| formula | symmetry | case | functional | remark | surface energy σ [J m⁻²] |
|---|---|---|---|---|---|
| TaMoN | P4/nmm | (100) surface, 7.7 Å film | optB88-vdW | doubtful: it includes the strain energy of another functional's geometry | 3.46 |
| Ta3Mo2 | Fmmm | (010) surface, 9.2 Å film | MACE-MPA-0 (machine-learned potential) | - | 2.52 |
| WMo3 | R-3m | (0001) surface, 4.6 Å film | MACE-MPA-0 (machine-learned potential) | - | 3.25 |
| cubic RbBH4 | F-43m | (001) surface, 7.0 Å film | PBE+D3 | doubtful: it includes the strain energy of another functional's geometry | 0.17 |
| Na2LiCo3O6 | C2/m | (100) surface, 6.3 Å film | PET-OMAD-S (machine-learned potential) | - | 0.86 |
| orthorhombic N2SnZn | Pca21, #29 | (100)-oriented surface, 5.9 Å thick film | PBE+D3(BJ) | doubtful: it includes the strain energy of another functional's geometry | 1.33 |
| WMoSi4 | C2/m | (100) surface, 3.9 Å film | DFT (PBEsol) | - | 2.65 |
| orthorhombic CaHfSi2 | Amm2, #38 | (010)-oriented surface, 6.0 Å thick film | rVV10 | doubtful: it includes the strain energy of another functional's geometry | 1.60 |
| cubic B6La | Pm-3m, #221 | (111)-oriented surface, 9.5 Å thick film | r2SCAN+rVV10 | doubtful: it includes the strain energy of another functional's geometry | 1.83 |
| monoclinic CoPt | P2/m, #10 | (001)-oriented surface, 6.5 Å thick film | MEAM (force field) | - | 1.98 |
| tetragonal NbRu2Ta | P4/mmm, #123 | (110)-oriented surface, 6.5 Å thick film | r2SCAN meta-GGA | - | 2.56 |
| orthorhombic CdMgO4Zn2 | Amm2, #38 | (010)-oriented surface, 11.8 Å thick film | r2SCAN meta-GGA | - | 2.58 |